DFT results

rock salt MgO, Sr substitutional on Mg, neutral; DFT-r2SCAN; Sr-O bond length (6 nearest O atoms) 2.29 Å; Sr–O stretching force constant for the 6 nearest O neighbors 7.1 eV/Å²